{"formula": "SO2 adsorbed on bare anatase TiO2(101)", "case": "coverage 0.86 per nm², intact", "xc": "r2SCAN+rVV10", "shortest bond from adsorbate O to surface Ti [Å]": 2.09, "shortest bond from adsorbate S to surface O [Å]": 1.66, "largest change in S-O bond length on adsorption [Å]": 0.084}
{"formula": "O2 adsorbate on TiN(111) capped with a saturated NH layer in place of the next N layer", "case": "not dissociated, surface concentration 1.08E14 cm-2", "xc": "rev-vdW-DF2", "remark": "an idealized termination; a bond of the surface opens", "shortest bond from adsorbate O to surface Ti [Å]": 1.85}
{"formula": "H2O on unpassivated, bare Ti(0001)", "case": "not dissociated, surface concentration 0.84E14 cm-2", "xc": "rev-vdW-DF2", "remark": "the program warned about an electronic state; at best metastable, as a reacted form is lower in r2SCAN+rVV10", "shortest bond from adsorbate O to surface Ti [Å]": 2.15}
{"formula": "RuO4 on clean C54-TiSi2(001)", "case": "not dissociated, surface concentration 0.64E14 cm-2", "xc": "optB88-vdW", "remark": "partly dissociated, with a bond stretched by over 18%; the thin slab distorts; the surface is metastable, as it has a lower form; at best metastable, as a reacted form is lower in r2SCAN+rVV10; a bond of the surface opens", "shortest bond from adsorbate O to surface Ti [Å]": 1.75}